Simulation summary

Compound & Symmetry & Method & Remark & E$_{f}$ [eV/atom] \\
\hline
ZrTa2Ru6In3 & Cmmm & MACE-MPA-0 (machine-learned potential) & - & -0.34 \\
SnHgS$_{2}$ & P-3m1 & RPA@r²SCAN & - & -0.43 \\
VSi5C6 & P3m1 & MS-B86bl & - & -0.15 \\
Cs$_{3}$FCl$_{2}$ & P-3m1 & DFT (r2SCAN) & - & -2.42 \\
HfSnS$_{2}$Se$_{2}$ & C2/m & r²SCAN+rVV10 & - & -1.07 \\
In2BiSbSe4 & P2/m & WC & doubtful: it includes the strain energy of another functional's geometry & -0.34 \\
Nb2Mn3Sn & R-3m & DFT (LDA) & doubtful: it includes the strain energy of another functional's geometry & 0.13 \\
ordered MgS$_{0.5}$Te$_{0.5}$ & P3m1 & DFT (LDA) & doubtful: it includes the strain energy of another functional's geometry & -1.12 \\
Lu$_{2}$NiZn & Fm-3m & BLYP & - & -0.43 \\
Ca$_{2}$MgRh$_{2}$ & Immm & hybrid DFT (HSE06) & - & -0.49 \\
AgSbSe & Pnma & optB86b-vdW & doubtful: it includes the strain energy of another functional's geometry & -0.02 \\
Ni2AuCu3 & P4/mmm & optB88-vdW & - & 0.03 \\
CsAg$_{2}$Cl$_{3}$ & Immm & hybrid DFT (HSE06) & - & -1.13 \\
Nb$_{4}$CN & P-3m1 & r²SCAN+SOC & - & -0.78 \\
Zr$_{2}$PdH$_{2}$ & I4/mmm & vdW-DF2 & - & -0.52 \\
SnMoS$_{2}$Te$_{2}$ & P-6m2 & DFT (LDA) & doubtful: it includes the strain energy of another functional's geometry & -0.24 \\